First-principles data

Calculations on Ti4Ta4SiGe3 (space group No. 38) (under biaxial strain of +2.4% in the (100) plane, other dimensions fixed) with PBEsol yield a density of states N(E) averaged over approximately E_F ± 0.4 eV of 0.642 states/eV per atom, a strain energy per atom of 23.18 meV/atom and a mean in-plane normal stress in the tension-positive convention of 8.795 GPa.
With rev-vdW-DF2, we obtain for In3B4P4As3 (space group R3m) a density of states N(E) averaged over approximately E_F ± 0.4 eV of 0.290 states/eV per atom.
With HSE06, we obtain for TiGeTe4 (space group P21212) a density of states N(E) averaged over approximately E_F ± 0.4 eV of 0.359 states/eV per atom.
Calculations on HfRh2Ga (space group Immm) with r²SCAN+SOC yield a density of states N(E) averaged over approximately E_F ± 0.4 eV of 0.278 states/eV per atom.
Calculations on ZrTi5Zn2In4 (space group No. 107) with LDA yield a density of states N(E) averaged over approximately E_F ± 0.4 eV of 0.942 states/eV per atom.
Calculations on AgAuCu2Sn8 (space group No. 139) with r2SCAN yield a density of states N(E) averaged over approximately E_F ± 0.4 eV of 0.420 states/eV per atom.
With r2SCAN, we obtain for Na2N2Cl (space group C2/m) a density of states N(E) averaged over approximately E_F ± 0.4 eV of 0.403 states/eV per atom and an ω_max(Γ) of the simulation cell of 1919 cm-1.
Calculations on TaWTi2S8 (space group No. 156) with rVV10 yield a density of states N(E) averaged over approximately E_F ± 0.4 eV of 0.417 states/eV per atom, a modulus of rigidity (Hill average) of 23.37 GPa, a Hill-averaged Young's modulus of 60.82 GPa, an elastic tensor component C11 of 173.9 GPa, an elastic tensor component C12 of 56.71 GPa and an elastic tensor component C13 of 12.01 GPa.